{"formula": "NbSTe", "sg": "Cm", "xc": "HSEsol", "theoretical energy gap [eV]": 0.00}
{"formula": "cubic Fe4Mn8In3Ga", "sg": "Pm-3m", "xc": "r2SCAN-L", "total magnetic moment per atom [μB/atom]": 1.96}
{"formula": "C7H8N4S", "sg": "P21", "case": "at 1 GPa", "xc": "GLLB-SC", "theoretical Eg (direct) [eV]": 4.284}
{"formula": "cubic Mn2Co21B6", "sg": "Fm-3m", "xc": "DFT-PBEsol", "electronic density of states near the Fermi level (within about 0.4 eV) [states/eV per atom]": 1.226, "spin polarisation near the Fermi level [%]": -19.64, "largest local magnetic moment (spin contribution) [μB]": 2.333}